Calculated properties

CsTlSn₂Te₆ [#1], temperature: 200 | DFT (r2SCAN) | lattice thermal conductivity along c at 200 K by the Boltzmann equation in r2SCAN: 0.34 W/(m K)
FrPbI₃ [#63], temperature: 200 | r2SCAN+rVV10 | lattice thermal conductivity along c at 200 K by the Boltzmann equation in r2SCAN: 0.95 W/(m K)